Simulation summary

crystal & system & functional & remark & common logarithm of the forward rate coefficient in s⁻¹, with zero-point correction, at 125 °C & common logarithm of the forward rate coefficient in s⁻¹, with zero-point correction, at 400 °C \\
\hline
an O vacancy near the interface of Al-doped HfO2/SiO2 on Si(001) & 2.3 Å into the amorphous SiO2 from interface 2, the first interface of SiO2 with HfO2, total charge 0, reaction: Si-Si + H2 → Si-H + H-Si & HISS + transition-state theory with a kT/h prefactor & one path at one site in one model; an end point may not be fully relaxed; the path dips below its start; not checked against measurements & -12.2 & -1.7 \\